Q: What does PBEsol+D3(BJ) give for KHI2 in I4/mcm, tetragonal (+3% biaxial strain in the (001) plane)?
A: The theoretical bandgap is 3.76 eV.